Simulation summary

Calculations on the (Al_B–O_N) defect complex in h-boron nitride (space group P6_3/mmc) (at the measured lattice, charge +1) with r2SCAN (remark: such values missed their lab check) yield an initial-state N 1s binding-energy shift from the perfect crystal (mean over 2 atoms 2.1 Å from the defect's centre) of -0.28 eV, an initial-state N 1s binding-energy shift from the perfect crystal (one atom 2.5 Å from the defect's centre) of 2.40 eV, an initial-state N 1s binding-energy shift from the perfect crystal (mean over 2 atoms 2.6 Å from the defect's centre) of 1.19 eV and an initial-state N 1s binding-energy shift from the perfect crystal (mean over 2 atoms 3.2 Å from the defect's centre) of 1.10 eV.
With r2SCAN, we obtain for the (C_Si–Hf_Si) defect complex in beta-silicon nitride (charge 0) (remark: such values missed their lab check) an initial-state N 1s binding-energy shift from the perfect crystal (one atom 3.2 Å from the defect's centre) of -0.45 eV, an initial-state N 1s binding-energy shift from the perfect crystal (one atom 3.4 Å from the defect's centre) of -0.19 eV, an initial-state Si 2p binding-energy shift from the perfect crystal (one atom 3.5 Å from the defect's centre) of -0.22 eV and an initial-state Si 2p binding-energy shift from the perfect crystal (mean over 2 atoms 4.1 Å from the defect's centre) of 0.26 eV.
Calculations on In on Ga's site next to Li on Ga's site in wurtzite GaN (space group P63mc) (charge -2) with r2SCAN (remark: such values missed their lab check) yield an initial-state N 1s binding-energy shift from the perfect crystal (one atom 1.3 Å from the defect's centre) of -1.91 eV, an initial-state N 1s binding-energy shift from the perfect crystal (one atom 2.3 Å from the defect's centre) of -0.93 eV, an initial-state N 1s binding-energy shift from the perfect crystal (one atom 2.5 Å from the defect's centre) of -1.80 eV, an initial-state N 1s binding-energy shift from the perfect crystal (one atom 2.6 Å from the defect's centre) of -1.79 eV, an initial-state N 1s binding-energy shift from the perfect crystal (mean over 2 atoms 3.3 Å from the defect's centre) of -0.81 eV and an initial-state N 1s binding-energy shift from the perfect crystal (one atom 3.4 Å from the defect's centre) of -1.85 eV.